Computed values

Si$_{3}$Ge$_{3}$N$_{8}$ in Cc / HSE06 (remark: doubtful: it includes the strain energy of another functional's geometry) / alloy formation enthalpy from the P31c parent compounds Si$_{3}$N$_{4}$ and Ge$_{3}$N$_{4}$: 1.284 meV atom⁻¹